Computed values

## OH-terminated amorphous SiO2 (4.1 OH nm⁻²), Si atom (in Cl4Si2; bonded to Cl and Si, and to 2 O of the surface) of the adsorbed product of the step O-H* + O-Si(SiCl3)Cl2* → (O)2Si(SiCl3)Cl* + HCl (earlier: Si2Cl6 binds at O-H and loses Cl as HCl; SiCl3 = trichlorosilyl), coverage 0.69 per nm²
r²SCAN on r²SCAN+rVV10 geometries results
remark: one small patch, and a learned potential made the glass; the surface is metastable, as it has a lower form; the product may have lower forms
Bader charge of Si (ground state): 2.51 e
Bader charge of Si (with the core hole, counting its charge): 1.95 e
adsorbate's gain of Bader electrons with the core hole (which overstates the charge transfer): 0.38